With HSE, we obtain for aluminum at the indium position (Al_In) in wurtzite indium monoarsenide (x_Al = 5.56%) a cell parameter a of 4.294 Å, a length of lattice vector c of 7.046 Å, an average nearest-neighbor distance at the 4-coordinate dopant site of 2.494 Å and a per-atom volume change ΔV/V_0 of -1.280 %.

With MACE-MPA-0+D3(BJ) (machine-learned potential), we obtain for ScSb5Se3Te6 [Cm] a volume per atom of 29.6 Å³/atom.

With GGA-PBEsol, we obtain for gold at the iron position (Au_Fe) in Sc₂FeCo₃ [R3̄m] (1 out of 4) a substitution energy E_sub of 0.01 eV.

Calculations on Ru4IrNi2 [P3m1] with GGA-PBEsol yield an incompressibility of 314 GPa.

With r²SCAN, we obtain for Ca₂IrGaO₆ [C2/m] a volume per atom of 11.4 Å³/atom.

With r²SCAN, we obtain for Pt₂Ni₂GeTi [P4mm] (remark: doubtful: the average over energy may be far from the value at the Fermi level itself, and can even change the other way) a near-Fermi-level density of states (DOS, window half-width ≈ 0.4 eV) of 0.428 states/eV per atom.

Calculations on gallium at the germanium position (Ga_Ge) (site 3 of 5) in SnGe₅S₃Te₃ [P1] (1 out of 10) with rev-vdW-DF2 (remark: doubtful: it includes the strain energy of another functional's geometry) yield a substitution energy E_sub of 0.02 eV.

With r²SCAN, we obtain for the (101̄0) surface plane of SrPtIn [P6̄2m] (6.6 Å slab) a γ_surf of 0.80 J m⁻².

Calculations on the (101) surface plane of rutile tin(IV) oxide [P4₂/mnm] (5.3 Å slab) with TASK yield a theoretical minimum direct band gap of 2.074 eV. In experiments on SnO2 (P42/mnm), the band gap is 3.5 eV (n-type electrode).

With r²SCAN, we obtain for Sc5SeS5 [C2/m] a closest atom–atom distance of 2.531 Å.

With TM, we obtain for Zr₃Co₂Au [P4/mmm] a magnetization M of 0.38 μB per atom.

Calculations on the (010) surface plane of BaScCuSe₃ [P2₁/m] (8.0 Å slab) with PET-MAD-S 1.6 (machine-learned potential) yield a γ_surf of 0.59 J m⁻².